Au2SnSb (R-3m) / HSE12s / Θ_D (elastic): 143.1 K
CaPtAgGe2 (I-4m2) / r²SCAN / Θ_D (elastic): 234.5 K
In3Ga2Sb5 (R3m) / PBEsol / Θ_D (elastic): 211.2 K
TiPt5 (Cmmm) / HSE06 / Θ_D (elastic): 307.6 K
Na2MnSnI6 (R3) / HISS / Θ_D (elastic): 132.8 K
CaCu2SiSe4 (I-42m) / PBEsol / Θ_D (elastic): 170.1 K
Rb2Na4Ag2S3O (Pm) / HSE06 / Θ_D (elastic): 147.7 K
CaLa2Ga (P4mm) / PBEsol / Θ_D (elastic): 193.8 K
SrZnAsH (P3m1) / PBEsol / Θ_D (elastic): 346.4 K
Cs2FeF5 (P4/mmm) / MACE-MPA-0+D3(BJ) (machine-learned potential) / Θ_D (elastic): 225.4 K
WRh3 (Pm-3m) / PBEsol / Θ_D (elastic): 477.2 K
InGaBSb3 (Cm) / PET-MAD-S 1.6 (machine-learned potential) / Θ_D (elastic): 268.6 K
LaNiAuGa (R3m) / PBEsol / Θ_D (elastic): 209.0 K
Cs3KS2 (P-4m2) / PBEsol / Θ_D (elastic): 127.4 K
ZrSi4C5 (I-4) / PBEsol / Θ_D (elastic): 745.8 K
HfPd2Te6 (R-3) / PET-OMAD-S (machine-learned potential) / Θ_D (elastic): 121.9 K
TiW2Pt (Ama2) / PBEsol / Θ_D (elastic): 356.8 K
Hf2NbBi (P4/mmm) / PBEsol / Θ_D (elastic): 267.1 K
Ni2CuAl (I4/mmm) / PBEsol / Θ_D (elastic): 480.4 K
Nb2Tl (I4/mmm) / HSE06 / Θ_D (elastic): 332.2 K
ZnGaAlSeS2Te (P1) / PBEsol / Θ_D (elastic): 278.2 K
V2Nb2CN3 (Pmm2) / PBEsol / Θ_D (elastic): 834.1 K
BaSrPtCl (P21/m) / HSE06 / Θ_D (elastic): 153.9 K
NbZn (P4/mmm) / HSE06 / Θ_D (elastic): 400.8 K